Calculated properties

Compound  Case  Theory  Remark  Result
cleavage of the Si–H bond in Si(OH)F₂-H by aqueous HF  3 additional explicit water molecules, 1 M etchant, associative pathway, not the lowest path found  ωB97M-V/SMD//B3LYP-D4  this method missed its lab check  free energy of activation ΔG_act (25 °C, max. rise from reactants or any prior minimum) 70.0 kJ mol⁻¹
breaking of the Ga-N bond in [Ga(OH)₃-NH₂]⁻ (a model cluster for GaN under alkaline conditions) by H₃PO₄ in aqueous solution  explicit solvation by 3 further H2O, 1 mol dm⁻³ etchant, mechanism in which the metal first coordinates the new ligand  LC-ωPBE-D3(BJ)/SMD//B3LYP-D4  this method missed its lab check; the metal has fewer neighbors than in many solids, so may react far more easily than its film; the metal may hold too few waters; ωB97M-V's barriers on metals are below measured ones  free energy of activation ΔG_act (25 °C, max. rise from reactants or any prior minimum) 38.9 kJ mol⁻¹; log10(k_Eyring/s⁻¹) per bond at 25 °C with 1 mol/L etchant 6.0
breaking of the Si–O bond in the SiO₂ model compound Si(OH)₃-OSi(OH)₃ by HF combined with HCl under aqueous conditions  1 M pre-complexed etchant, +3 explicit H2O, associative route  ωB97M-V/SMD//B3LYP-D4  this method missed its lab check  free energy of activation ΔG_act (25 °C, max. rise from reactants or any prior minimum) 48.8 kJ mol⁻¹; log10 of the pseudo-first-order Eyring rate constant per bond in s⁻¹ at 25 °C and 1 mol/L preassociated etchant 4.2
Si-N bond breaking by acid hydrolysis (H₃O⁺ in water, Si3N4 cluster model Si(NH₂)₂F-NHSiH₃)  microsolvated by 2 extra waters, 1 mol/L etchant, associative route  DLPNO-CCSD(T)/CBS//B3LYP-D4 plus ωB97M-V/SMD solvation  this method missed its lab check; probably overstates the barrier, as another protonated group would leave first; another path, with a much lower barrier, may be taken instead; ωB97M-V's Si-N barriers are far below those from measured etch rates  free energy of activation ΔG_act (25 °C, max. rise from reactants or any prior minimum) 54.6 kJ mol⁻¹; log10(k_Eyring/s⁻¹) per bond at 25 °C with 1 mol/L etchant 3.2
aqueous cleavage of the Si-O bond of Si(OH)3-OAs(OH)2 (a cluster model of arsenic-doped oxide) by HF with H3O⁺  3 extra explicit H2O, [preassociated etchant] = 1 M, associative alternative to the lowest-energy path found  ωB97M-V/SMD//B3LYP-D4  this method missed its lab check  free energy of activation ΔG_act (25 °C, max. rise from reactants or any prior minimum) 53.4 kJ mol⁻¹
HF₂⁻-mediated Ga–O bond cleavage in the Ga(OH)₂(H₂O)-OSi(OH)₃ cluster model of gallium silicate in aqueous solution  explicit solvation by 3 further H2O, 1 mol dm⁻³ etchant, mechanism in which the metal first coordinates the new ligand  ωB97M-V/SMD//B3LYP-D4  this method missed its lab check; the metal has fewer neighbors than in many solids, so may react far more easily than its film; the metal may hold too few waters; ωB97M-V's barriers on metals are below measured ones; forms with a further bridge, which can be much lower, were left out  free energy of activation ΔG_act (25 °C, max. rise from reactants or any prior minimum) 36.4 kJ mol⁻¹; log10(k_Eyring/s⁻¹) per bond at 25 °C with 1 mol/L etchant 6.4
HF-facilitated hydrolytic rupture of the boron–fluorine bond of [B(OH)₂F-F]⁻ under aqueous conditions  dissociative route in 1 M etchant with 3 extra explicit solvent waters  PBE0-D3(BJ)/SMD//B3LYP-D4  this method missed its lab check  free energy of activation ΔG_act (25 °C, max. rise from reactants or any prior minimum) 59.0 kJ mol⁻¹; log10(k_Eyring/s⁻¹) per bond at 25 °C with 1 mol/L etchant 2.5
reaction of the F⁻ anion with the silicon nitride model compound Si(NH₂)₂F-NHSiH₃ to break the Si–N bond under aqueous conditions  microsolvated by 3 extra waters, 1 mol/L etchant, associative route  ωB97M-V/C-PCM//B3LYP-D4  this method missed its lab check; ωB97M-V's Si-N barriers are far below those from measured etch rates  free energy of activation ΔG_act (25 °C, max. rise from reactants or any prior minimum) 71.0 kJ mol⁻¹; log10(k_Eyring/s⁻¹) per bond at 25 °C with 1 mol/L etchant 0.3
H₂PO₄⁻ attack on a Hf(OH)₃-OHf(OH)₃ cluster representing HfO₂ with Hf–O bond rupture in aqueous medium  explicit solvation by 3 further H2O, 1 mol dm⁻³ etchant, mechanism in which the metal first coordinates the new ligand  r2SCAN-D4/SMD//B3LYP-D4  this method missed its lab check; the metal has fewer neighbors than in many solids, so may react far more easily than its film; the metal may hold too few waters; ωB97M-V's barriers on metals are below measured ones; forms with a further bridge, which can be much lower, were left out  free energy of activation ΔG_act (25 °C, max. rise from reactants or any prior minimum) 68.2 kJ mol⁻¹; log10(k_Eyring/s⁻¹) per bond at 25 °C with 1 mol/L etchant 0.9
the aqueous cleavage of the Si-O bond of Si(OH)F2-OSiH3 (a cluster model of SiO2) by F⁻  2 further explicit waters, etchant at 1 mol/L, associative path  r2SCAN-D4/SMD//B3LYP-D4  this method missed its lab check  free energy of activation ΔG_act (25 °C, max. rise from reactants or any prior minimum) 61.6 kJ mol⁻¹; log10(k_Eyring/s⁻¹) per bond at 25 °C with 1 mol/L etchant 2.0
aqueous-phase B–O bond scission by H2O in the B(OH)₂–OSi(OH)₃ cluster model of borosilicate glass  in neat water with 3 additional explicit waters, associative route  DLPNO-CCSD(T)/CBS//B3LYP-D4 plus ωB97M-V/SMD solvation  this method missed its lab check  free energy of activation ΔG_act (25 °C, max. rise from reactants or any prior minimum) 64.5 kJ mol⁻¹; log10 of the reaction rate per bond in 1/s from the Eyring equation for pure water at 25 °C 1.5
reaction of the silicon oxynitride model cluster Si(NHSiH₃)(OSiH₃)(OH)-NHSiH₃ with HF and H₃O⁺ in water to break the Si–N bond  1 M pre-complexed etchant, +3 explicit H2O, associative route  ωB97M-V/C-PCM//B3LYP-D4  this method missed its lab check; ωB97M-V's Si-N barriers are far below those from measured etch rates  free energy of activation ΔG_act (25 °C, max. rise from reactants or any prior minimum) 21.1 kJ mol⁻¹; log10 of the pseudo-first-order Eyring rate constant per bond in s⁻¹ at 25 °C and 1 mol/L preassociated etchant 9.1